1. CrFe3 (Immm, No. 71): DFT-r2SCAN interband imaginary permittivity ε″ at 3 eV 26, interband imaginary permittivity ε″ at 5 eV 7.2